First-principles data

the 180° domain wall on (10-10) in wurtzite Al0.741Ca0.130Si0.130N, the zigzag inversion boundary IDB*, one random arrangement of 216 sites by r²SCAN on r²SCAN+rVV10 geometries (remark: not checked against measurements) -> domain wall energy 155 mJ/m², average Peierls-type barrier for one-step motion of a flat domain wall 597 mJ/m²
(2×2)-O_hcp/Ru(0001) at θ_O = 0.25, Si atom (in Cl2Si; bonded to 2 Cl, and to O and Ru of the surface) of reacted SiHCl3 (split into Cl2Si (on O and Ru), H (on Ru) and Cl (on Ru)), coverage 0.99 per nm² by r²SCAN ΔSCF on r²SCAN+rVV10 geometries (remark: its lab check passed, but had no case like this; other products may be lower) -> Fermi-referenced Si 2p3/2 XPS binding energy calibrated to a single measured peak 100.65 eV
HfO2/SiO2 on Si(001) (model 2), Si atom (bonded to 1 H at 1.49 Å, 1 O at 1.64 Å and 2 Si at 2.33 Å; 0.5 Å into the Si from the Si/SiO2 interface at the channel's lower face) in a stack by HSE06 ΔSCF (remark: atoms' shifts narrowly missed their lab check; one small model of the interface; the frozen core made Si's shifts 12% too large in test molecules) -> core-level shift (CLS) of Si 2p from its mean binding energy at interior sites of the silicon layer 0.93 eV
hafnon (HfSiO4), oxygen divacancy (VO–VO), charge 0, atom: Si with 2 O at 1.70 Å, 1.5 Å from the defect by r2SCAN (remark: the vacancy's electrons may be shared out unevenly) -> ground-state Bader charge of Si 0.86 e, Si Bader charge variation ΔQ with respect to the perfect lattice -2.33 e
isolated neutral Se–Nb atom pair, lowest electronic state found, spin-unrestricted by scalar-relativistic Hartree-Fock (remark: unlike r2SCAN's) -> number of spin-up minus spin-down electrons with the atoms 1.2 Å apart 5, number of spin-up minus spin-down electrons with the atoms 1.3 Å apart 5
the aqueous cleavage of the Si-C bond of Si(OH)3-CH2OH (a cluster model of a low-k film, as made or after a plasma) by HF2⁻, 3 further explicit waters, etchant at 1 mol/L, associative path by ωB97M-V/SMD//B3LYP-D4 (remark: this method missed its lab check) -> Eel(reactant complex) − Eel(separated reactants) -57.0 kJ/mol, electronic energy ΔE of the first TS (formation of the silicon-fluorine bond) with the isolated reactants as zero -28.8 kJ/mol, adduct-intermediate electronic energy measured from the reactants at infinite separation -49.4 kJ/mol, electronic energy of TS2 (Si-C bond cleavage and H transfer) relative to the separated reactants 79.6 kJ/mol, product complex (PC) electronic energy relative to infinitely separated reactants -186.9 kJ/mol
β-Si3N4(0001) with 6.0 NH2 and 6.0 NH per nm², C atom (in C4H12NSi; bonded to 3 H and C; one of 2 alike) of the adsorbed product of the step N-H* + SiH2(NEt2)2 → N-SiH2(NEt2)* + HNEt2, coverage 0.67 per nm² by PBEsol ΔSCF on r²SCAN+rVV10 geometries (remark: not checked against measurements; the product may have lower forms) -> core-level C 1s binding-energy shift (relative to C bonded to 3 H and C in gaseous SiH2(NEt2)2) -0.92 eV
the gas-phase dissociative ionization e⁻ + SnCl3I → SnCl2I⁺ + Cl + 2 e⁻ by CCSD(T)//ωB97X-D3(BJ) (remark: not checked against measurements) -> reaction threshold energy from thermochemistry at 0 K 11.76 eV
tetragonal MgF2, arsenic substituting for magnesium (AsMg) by r2SCAN -> number of unpaired electrons in the +1 charge state 0.0, number of unpaired electrons in the 0 charge state 1, number of unpaired electrons in the -1 charge state 0.0, number of unpaired electrons in the -2 charge state 1, number of unpaired electrons in the -3 charge state 0.0, local magnetic moment on the As atom in charge state 0, within its PAW sphere 0.48 μ_B
elementary step AlH(CH3O)* + * → Al(CH3O)* + H* on Al3Ta(110) with Al termination by harmonic transition-state theory on r²SCAN+rVV10//rev-vdW-DF2 (remark: the same calculation in rev-vdW-DF2 missed its lab check on barriers; the saddle is mainly another motion than the bond's breaking) -> lg(k_fwd/s⁻¹) at 200 °C 3.0, lg(k_fwd/s⁻¹) at 300 °C 4.7, lg(k_fwd/s⁻¹) at 400 °C 6.0, log10(k_rev/s⁻¹) at 300 °C, per site at unit coverages 13.1
C (Fd-3m), substitutional rhodium (RhC), charge +1, no free-carrier scattering, 1e20 defects/cm³ by PBEsol (partly with r²SCAN force constants) + T-matrix and Boltzmann transport (remark: the same calculation in r2SCAN missed its lab check on dopants that give free carriers; from a small supercell, whose images affect the defect strongly) -> reduction in lattice thermal conductivity at 300 K 76 %, defect-induced thermal resistivity at 300 K 1.4 m K/kW
gas-phase dissociative electron attachment e⁻ + Ta(NtBu)Br3 → TaBr3 + NtBu⁻ by PBE0-D3(BJ)//ωB97X-D3(BJ) (remark: not checked against measurements; a ground state's spin is unsure) -> reaction threshold energy from thermochemistry at 0 K 6.05 eV